Simulation summary

- InGaZnO$_4$ (amorphous, low density, 5.53 g/cm³), In atom (bonded to 5 O and 1 H; to 5 O without the defect; 2.04 Å from the defect) at interstitial H (charge -1; as H on metal; nearest metals In at 1.8 Å, In at 2.0 Å, In at 3.3 Å, Zn at 3.4 Å and Ga at 3.4 Å): r2SCAN (remark: not checked against measurements; a learned potential made the glass; usually not the lowest form at this charge; without the cell's charged background, about 0.2 eV higher per unit of positive charge; with the core hole its sign may differ) initial-state ΔBE(In 1s) vs. the In mean in the defect-free film 0.16 eV, ΔE$_B$(In 1s, initial state) with respect to the same site in the defect-free cell -0.07 eV